| Compound | Symmetry | System | Theory | Result |
|---|---|---|---|---|
| CePaN2Te | #107 | - | r²SCAN | C11 206 GPa; C12 48.2 GPa; C13 39.9 GPa; C33 110 GPa; C44 12.0 GPa; C66 75.7 GPa |
| hafnium fluoride | #141 | - | r2SCAN+SOC | valence-band spin splitting 0.00 meV; k-linear spin-splitting coefficient of the valence band 0.00 eV Å; conduction band spin-splitting energy 0.00 meV; conduction-band spin-splitting coefficient α 0.00 eV Å |
| KC4N3 | P-1 | - | HSE06 | computed direct gap E_g^dir 5.11 eV; computed band gap with SOC 5.10 eV |
| CsRbGeO2Se | #12 | - | r2SCAN+rVV10 | formation energy from the elements -1.64 eV/atom |
| ZnNb6S8 | #147 | - | r²SCAN | Zn 3d orbital occupancy per atom 10; centroid of the occupied Zn 3d PDOS (E_F = 0) -6.52 eV; Nb 4d orbital occupancy per atom 4.2; centroid of the occupied Nb 4d PDOS (E_F = 0) -3.04 eV; S 3p orbital occupancy per atom 4.5; centroid of the occupied S 3p PDOS (E_F = 0) -4.48 eV |
| ScCoIr | #74 | - | r²SCAN | imaginary part of the interband dielectric function at 0.5 eV 69; imaginary part of the interband dielectric function at 0.75 eV 55; imaginary part of the interband dielectric function at 1 eV 44; imaginary part of the interband dielectric function at 1.25 eV 35; imaginary part of the interband dielectric function at 1.5 eV 35; imaginary part of the interband dielectric function at 2 eV 27 |
| difluorobenzene | #14 | - | HSE06 | computed bandgap 5.45 eV |
| Rb3Ce2USe6 | #12 | - | r2SCAN+rVV10 | VBM offset between the two spin channels 2.11 eV; conduction band edge splitting ΔE_c between spin channels 0.25 eV |
| CaPd3Sb2 | #12 | - | r²SCAN | Pd 4d orbital occupancy per atom 9.4; centroid of the occupied Pd 4d PDOS (E_F = 0) -3.13 eV; Sb 5s orbital occupancy per atom 1.6; centroid of the occupied Sb 5s PDOS (E_F = 0) -9.91 eV; Sb 5p orbital occupancy per atom 3.6; centroid of the occupied Sb 5p PDOS (E_F = 0) -3.62 eV |
| Ru4CuGa5 | #123 | - | r²SCAN | reflectance at 450 nm 44 %; reflectance at 550 nm 41 %; reflectance at 633 nm 41 %; reflectance at 650 nm 41 % |
| Sr2MgAl2 | #71 | - | r²SCAN | magnetisation μ_0M 0.021 T; spin polarization at the Fermi level 4 % |
| CsTl2MgF5 | #71 | - | r2SCAN+SOC | valence-band spin splitting 0.00 meV; k-linear spin-splitting coefficient of the valence band 0.00 eV Å; conduction band spin-splitting energy 0.00 meV; conduction-band spin-splitting coefficient α 0.00 eV Å |
| BaCrThN4 | #11 | - | r²SCAN | nearest-neighbour bond length d(Cr–N) 1.71 Å; nearest-neighbour bond length d(Th–N) 2.42 Å; nearest-neighbour bond length d(Ba–N) 2.87 Å |
| Lu6Zn23 | #225 | - | r²SCAN | imaginary part of the interband dielectric function at 3 eV 17; imaginary part of the interband dielectric function at 5 eV 5.7 |
| NaFeCrF6 | #150 | - | r2SCAN+U | magnetisation μ_0M 0.52 T |
| FeSb2O6 | P42/mnm | 121Sb Mössbauer spectrum | r²SCAN | Sb IS vs. InSb 7.19 mm/s; quadrupolar coupling constant at the Sb nucleus -1.40 mm/s; EFG tensor eigenvalue V_zz for Sb 3.20 ×10²¹ V/m²; asymmetry parameter of the electric field gradient at Sb 0.96 |
| CaZn3F8 | #8 | - | r²SCAN | effective mass of electrons 0.53 m_e |
| HfZrNi | #46 | - | r²SCAN | density of states at the Fermi level 0.86 per eV per atom |
| ScCo4Zn8 | I4/mmm | - | r²SCAN | (ρλ)_max (worst transport axis) 24.6 ×10⁻¹⁶ Ω m²; spin polarization of the current 45 % |
| K2Cr2US6 | #12 | - | r²SCAN | formation energy from the elements -1.44 eV/atom |
| La2RhPt3Zn4 | #115 | - | r²SCAN | bulk modulus B 117 GPa |
| TlLaOSe | #12 | - | r2SCAN+rVV10 | formation energy from the elements -2.27 eV/atom |
| K2AgYBr6 | P21/c | - | r2SCAN+rVV10 shifted to the HSE06 gap | lowest photon energy with direct absorption coefficient α_dir ≥ 1 μm⁻¹ 4.82 eV; computed absorption threshold measured from the band-gap energy 0.27 eV; lowest photon energy with direct absorption coefficient α_dir ≥ 10 μm⁻¹ 4.99 eV; α_dir(589 nm) 0.00 per μm; ideal solar conversion efficiency of a 0.5 micron thick PV cell without phonon-assisted absorption 0.0 % |
| CsTl2Br4 | #63 | - | r2SCAN+rVV10 | real part of the dielectric function at 633 nm 3.7; dielectric loss factor ε″ at 633 nm wavelength 2.5 |
| SrLa2AlN | #123 | - | r2SCAN+rVV10 | nearest-neighbour bond length d(La–N) 2.55 Å; nearest-neighbour bond length d(Sr–N) 2.59 Å; nearest-neighbour bond length d(Sr–Al) 3.60 Å |
| Ta2NbAu | #65 | - | r²SCAN | average QTAIM charge of Ta 0.31 e; average QTAIM charge of Nb 0.27 e; average QTAIM charge of Au -0.88 e |
| Ca2BeMnO5 | Cmc21 | - | r2SCAN+U | formation energy from the elements -2.78 eV/atom |
| V4Cr3Pt | #123 | - | r²SCAN | magnetic moment on the vanadium atom 1.26 μ_B |
| CoGe4 | I4/mmm | - | r²SCAN | imaginary part of the interband dielectric function at 3 eV 31; imaginary part of the interband dielectric function at 5 eV 8.0 |
| Cd5ZnO6 | #12 | - | r²SCAN | average atomic basin volume of cadmium from Bader analysis 13.7 Å³; average atomic basin volume of zinc from Bader analysis 9.4 Å³; average atomic basin volume of oxygen from Bader analysis 12.0 Å³ |
| magnesium manganese orthosilicate | #62 | - | r2SCAN+U | bulk modulus B 129 GPa |
| Pd2Cu2P | #37 | - | r²SCAN | reflectance at 450 nm 47 %; reflectance at 550 nm 47 %; reflectance at 633 nm 47 %; reflectance at 650 nm 47 % |